At the LDA level, Ti replacing vanadium (5-fold site) in vanadium nitride V$_4$N$_3$ (I4/mmm, tetragonal) (1 in 20) shows a density of states within about 0.4 eV of the Fermi level of 0.642 states/eV per atom.
According to optB86b-vdW, Pb replacing Ir in tantalum iridium silicide TaIrSi (Pnma, orthorhombic) (1 in 8) has a density of states within about 0.4 eV of the Fermi level of 0.445 states/eV per atom.
According to PET-OMat-S (machine-learned potential), the strontium iridium silicide Sr$_2$Ir$_2$Si (C2/c, monoclinic) (remark: without LO-TO splitting) has a top optical phonon of 395 cm⁻¹.
At the PBEsol level, BaSrNi4Zn6 (Amm2) shows an energy of formation of -0.24 eV per atom.
According to r²SCAN, Sb replacing P (site 1 of 4) in Ga$_5$AlP$_4$As$_2$ (Pm, monoclinic) (1 in 8) has a substitution energy of 1.04 eV.
At the r²SCAN level, the strontium silver telluride SrAg$_2$Te$_2$ (I4/mmm, tetragonal) shows a lattice constant a of 4.277 Å and a lattice constant c of 15.23 Å.
According to PET-OMat-S (machine-learned potential), the (001) surface of CoCu2 (P2/m) (12.3 Å film) has a surface energy of 1.85 J/m².
At the optB88-vdW level, Mo replacing Pt in Pt-Al compound Pt$_2$Al$_3$ (P-3m1, trigonal) (1 in 18) (remark: doubtful: it includes the strain energy of another functional's geometry) shows a substitution energy of 3.56 eV.